{"compound": "Ca2AgAl", "space_group": "P21/m, no. 11", "method": "r2SCAN", "colour CIELAB (L*)": 87, "colour CIELAB (a*)": -1, "colour CIELAB (b*)": 5, "colour CIELAB (C*)": 5}
{"compound": "C18H10Cl8CuF4N2S2", "space_group": "P-1, no. 2", "method": "r²SCAN+rVV10", "bulk modulus [GPa]": 13}
{"compound": "Eu6SbO12", "space_group": "R-3, no. 148", "method": "r2SCAN", "sizes of spin moments (with spin-orbit coupling, Eu) [μB]": 5.85, "net spin moment (with spin-orbit coupling) [μB per formula unit]": 34.86}
{"compound": "C8H10N2OS", "space_group": "P-1, no. 2", "method": "r²SCAN+rVV10", "mean Bader charge (C) [e]": 0.27, "mean Bader charge (H) [e]": 0.19, "mean Bader charge (O) [e]": -1.17, "mean Bader charge (N) [e]": -1.33, "mean Bader charge (S) [e]": -0.19}
{"compound": "Gd2AsCl2", "space_group": "P-3m1", "method": "r²SCAN+rVV10", "mean Bader charge (Gd) [e]": 1.72, "mean Bader charge (As) [e]": -1.86, "mean Bader charge (Cl) [e]": -0.79}
{"compound": "BeGeSb2", "space_group": "I-42d", "method": "r²SCAN+rVV10", "bulk over shear modulus": 1.44, "longitudinal sound speed [km/s]": 4.63, "transverse sound speed [km/s]": 2.78, "mean sound speed [km/s]": 3.08, "Debye temperature [K]": 313, "minimum lattice thermal conductivity [W/(m K)]": 0.66}
{"compound": "LaY3Mg4", "space_group": "P4/mmm, no. 123", "method": "r2SCAN", "resistivity times mean free path along worst axis [×10⁻¹⁶ Ω m²]": 23.6, "spin polarisation of current [%]": 5}
{"compound": "TiMn3Ir2Al2", "space_group": "P-4m2, no. 115", "method": "r2SCAN", "states at the Fermi level per eV per atom of its element (Ti 3d)": 0.79, "states at the Fermi level per eV per atom of its element (Mn 3d)": 0.51, "states at the Fermi level per eV per atom of its element (Ir 5d)": 0.35, "states at the Fermi level per eV per atom of its element (Al 3p)": 0.29}
{"compound": "C10H20MnO12", "space_group": "P-1, no. 2", "method": "r²SCAN+U+rVV10", "electron density of states mass [m_e]": 3.4, "effective density of conduction states at 300 K [per cm³]": 1.5e+20, "distance to the next conduction band of its spin [eV]": 0.73, "distance to the conduction bottom of the other spin [eV]": 0.00, "hole mass [m_e]": 5.7, "hole density of states mass [m_e]": 4.1}
{"compound": "VMoFe2", "space_group": "P4/mmm", "method": "r2SCAN", "volume [Å³/atom]": 13}
{"compound": "Li6FeV(CO3)2(PO4)2", "space_group": "Pm, no. 6", "method": "r²SCAN+U", "net magnetic moment [μB/atom]": 0.0}
{"compound": "RbMgAcBr6", "space_group": "P-31c, no. 163", "method": "r²SCAN+rVV10", "mean Bader charge (Rb) [e]": 0.86, "mean Bader charge (Mg) [e]": 1.72, "mean Bader charge (Ac) [e]": 2.18, "mean Bader charge (Br) [e]": -0.79}
{"compound": "Ti8TaNb2", "space_group": "C2/m, no. 12", "method": "r2SCAN", "net magnetic moment [μB/atom]": 0.2}
{"compound": "YZnAl", "space_group": "C2/m, no. 12", "method": "r2SCAN", "mean Bader basin volume (Y) [Å³]": 16.9, "mean Bader basin volume (Zn) [Å³]": 23.5, "mean Bader basin volume (Al) [Å³]": 20.9}
{"compound": "Lu4Al2O9 (LuAM)", "space_group": "P21/c, no. 14", "method": "HSE06", "calculated least direct gap [eV]": 5.79, "calculated band gap with spin-orbit coupling [eV]": 5.55}
{"compound": "Hg2SeO2F2", "space_group": "P2/c, no. 13", "method": "r²SCAN+rVV10", "mean Bader charge (Hg) [e]": 0.68, "mean Bader charge (Se) [e]": 2.17, "mean Bader charge (O) [e]": -1.06, "mean Bader charge (F) [e]": -0.70}